First-principles data

alpha-Al<sub>2</sub>O<sub>3</sub>, substitutional C on the O site paired with substitutional C on the O site (CO–CO), charge -1, spin 1/2, about C1 symmetry, nucleus: O with 4 Al at 1.83 to 2.10 Å, 3.56 Å from the atom with the most spin
functional: r²SCAN on HSE06 geometries
remark: the sign means little, as η is near 1
eQV_zz/h at the ¹⁷O nucleus: -1.86 MHz